{"compound": "astatine", "system": "Se_At in a sheet, 1-in-32 replacement", "method": "HSE06", "total spin magnetic moment of the cell [Bohr magnetons]": 1, "maximum atom-resolved spin moment [Bohr magnetons]": 0.388}
{"compound": "Ag₇Zn₂Ga₂", "space_group": "#44", "method": "PBEsol", "density of electronic states g(E) within roughly 0.4 eV on either side of the Fermi level [states/eV per atom]": 0.248}
{"compound": "aluminum diboride", "system": "(101̄1)-oriented slab, ~10 Å thick, outermost Al replaced by Ti", "method": "LDA", "density of electronic states g(E) within roughly 0.2 eV on either side of the Fermi level [states/eV per atom]": 0.419}
{"compound": "La₃Ir₂PtSn₃(101̄0) slab", "space_group": "#189", "system": "13.0 Å thin film", "method": "v2-sregTM", "electron work function [eV]": 2.80}
{"compound": "Mo₄Co₃", "space_group": "#191", "method": "SOGGA", "density of electronic states g(E) within roughly 0.4 eV on either side of the Fermi level [states/eV per atom]": 1.101}
{"compound": "brookite titanium dioxide(010) slab", "system": "4.6 Å thin film", "experiment": "TiO2 (brookite, Pbca): mean surface energy 1 J/m² (calorimetry)", "method": "PBEsol", "specific surface energy [J/m^2]": 0.79}
{"compound": "Ta₄Ir₄Al₇Pb", "space_group": "#12", "system": "dopants far apart", "method": "HSE06", "remark": "doubtful: it includes the strain energy of another functional's geometry", "binding energy Eb of the defect pair (negative for attraction) [eV]": 0.008}
{"compound": "Al2S2Se", "space_group": "C2/m", "system": "sheet, 2 layers", "method": "PET-MAD-S 1.6+D3(BJ) (machine-learned potential)", "cleavage energy Ecl [J/m^2]": 0.29}
{"compound": "Cs₂AuAs", "space_group": "#63", "system": "V_Au[0], 32-atom supercell, elemental reference states", "method": "r2SCAN+D3(BJ)-ATM", "remark": "doubtful: it includes the strain energy of another functional's geometry", "defect formation enthalpy ΔHf [eV]": 1.66}
{"compound": "RuPtNi₂(100) slab", "space_group": "#119", "system": "7.3 Å thin film", "method": "HISS", "electron work function [eV]": 5.32}
{"compound": "silica", "space_group": "#15", "system": "Re_Si (site 1 of 2), 1-in-18 replacement", "method": "HSE06", "energy of substitution [eV]": 7.71}
{"compound": "Zr2TiC", "space_group": "P-6m2", "system": "P substituting for C, 1 in 8", "method": "r2SCAN+SOC", "remark": "doubtful: it includes the strain energy of another functional's geometry", "energy of substitution [eV]": 0.20}
{"compound": "CdS", "space_group": "Cm", "system": "As substituting for S (site 4 of 6), 1 in 24", "method": "r2SCAN+D4", "energy of substitution [eV]": 2.61}
{"compound": "cotunnite (lead(II) chloride)", "space_group": "#62", "system": "(110) surface plane, 5.4 Å thin film", "experiment": "bulk PbCl2 (orthorhombic, Pnma): band gap 4.88 eV (298 K)", "method": "HSE06", "calculated min. direct gap [eV]": 4.767}
{"compound": "GaBiO4", "space_group": "Cmmm", "method": "MACE-MPA-0 (machine-learned potential)", "bulk modulus B0 [GPa]": 150}
{"compound": "SrCa₅Mg₄", "space_group": "#123", "system": "Zr_Ca (site 2 of 3), 1-in-20 replacement", "method": "r2SCAN", "lattice constant a [Å]": 3.960, "lattice parameter c [Å]": 21.79, "⟨d⟩ from the doped site to its 4 NNs [Å]": 3.107, "volume change per atom [%]": -2.183}
{"compound": "Ta₉Nb₂(100) slab", "space_group": "#12", "system": "7.7 Å thin film", "method": "HSE06", "remark": "doubtful: it includes the strain energy of another functional's geometry", "specific surface energy [J/m^2]": 2.89}
{"compound": "LuTi₇Co₈", "space_group": "#227", "system": "dopants far apart", "method": "r2SCAN", "minimum Lu–Lu separation [Å]": 5.241}
{"compound": "Sc₄CN(010) slab", "space_group": "#12", "system": "9.7 Å thin film", "method": "TM", "remark": "doubtful: it includes the strain energy of another functional's geometry", "specific surface energy [J/m^2]": 2.11}
{"compound": "HfFe₅", "space_group": "#216", "system": "Cᵢ[0], 24-atom simulation cell", "method": "N12", "density of electronic states g(E) within roughly 0.4 eV on either side of the Fermi level [states/eV per atom]": 1.042, "spin polarisation near the Fermi level [%]": -28.98, "total spin magnetic moment of the cell [Bohr magnetons]": 38.8, "maximum atom-resolved spin moment [Bohr magnetons]": 2.719}
{"compound": "NbVSn₂S₆Se₂", "space_group": "#8", "method": "HSE06", "maximum atom-resolved spin moment [Bohr magnetons]": 1.770}
{"compound": "RbScO₂(110) slab", "space_group": "#122", "system": "8.4 Å thin film", "method": "HISS", "ionization potential (IP) [eV]": 5.67}
{"compound": "BaRhB", "space_group": "#129", "method": "r2SCAN+SOC", "density of electronic states g(E) within roughly 0.2 eV on either side of the Fermi level [states/eV per atom]": 0.513}
{"compound": "SiSb2Te4", "space_group": "R-3m", "system": "sheet, 2 layers", "method": "r2SCAN+rVV10", "electron effective mass m* [m_0]": 0.09}